Calculated properties

Formula  System  Theory  Remark  Theoretical average energy of the spin-minority Te p gap state, referenced to the valence-band maximum [eV]  Theoretical minimum energy of the minority-spin Te p impurity band in the band gap, measured from the valence-band edge [eV]  Theoretical maximum energy of the minority-spin Te p-derived gap states above the VBM [eV]  Filling of the minority-spin Te p level in the gap [%]  Te site projection of the spin-minority Te p-derived gap state [%]
heavily Te-doped AlN (P6₃mc) at a doping level of 6.7×10²⁰ cm⁻³ (1.39% of N replaced)  periodic charge-neutral dopants, lattice of the undoped crystal from r2SCAN, site point group m, no spin-orbit coupling  r²SCAN  not checked against measurements; the valence band edge is ill-defined  0.55  0.34  0.76  100  39